Simulation summary

| compound | space group | case | functional | remark | result |
|---|---|---|---|---|---|
| monoclinic ZrO2 | P21/c | Sr on Zr's site next to Ta on Zr's site, charge 0, spin 1/2, about C1 symmetry | DD-PBE0 on HSE06 geometries | this charge is never the stable one | summed spin population Σρ(O) 1.01 electrons; summed spin population Σρ(Sr) 0.02 electrons; summed spin population Σρ(Ta) 0.00 electrons; summed spin population Σρ(Zr) -0.03 electrons |
| rutile titanium(IV) oxide | - | point defect Ru$_\text{Ti}$, charge +1, spin 3/2, about D2h symmetry | r2SCAN on HSE06 geometries | - | summed spin population Σρ(O) 0.96 electrons; summed spin population Σρ(Ru) 1.96 electrons; summed spin population Σρ(Ti) 0.08 electrons |